Simulation summary

crystal	system	functional	remark	result
monolayer WS2 with an adsorbed Ag_4 cluster	lowest-energy 3D or upright configuration	r²SCAN+rVV10	-	closest Ag···Ag contact within the cluster 2.61 Å; shortest distance to a surface S atom 2.50 Å; Q_Bader of the cluster 0.36 e; Hirshfeld net spin population N↑ − N↓ of the cluster 0.0 Bohr magnetons; adhesion energy of the cluster to the support, without cluster relaxation energy (positive = attractive) 1.77 eV
Ag ad-cluster of 3 atoms on a freestanding MoS2 sheet one layer thick, lacking one in 16 of its top S atoms	lowest-energy flat-lying configuration	r²SCAN+rVV10	the flat form isn't level	closest Ag···Ag contact within the cluster 2.63 Å; shortest distance to a surface S atom 2.71 Å; Q_Bader of the cluster 0.31 e; Hirshfeld net spin population N↑ − N↓ of the cluster 0.1 Bohr magnetons; adhesion energy of the cluster to the support, without cluster relaxation energy (positive = attractive) 3.66 eV
3-atom Ag cluster on a θ-TaN(0001) slab whose next N plane is replaced entirely by NH	lowest-energy 3D or upright configuration	PBEsol	an idealized termination	closest Ag···Ag contact within the cluster 2.61 Å; shortest distance to a surface H atom 2.20 Å; Q_Bader of the cluster 0.36 e; Hirshfeld net spin population N↑ − N↓ of the cluster 0.0 Bohr magnetons; adhesion energy of the cluster to the support, without cluster relaxation energy (positive = attractive) 1.51 eV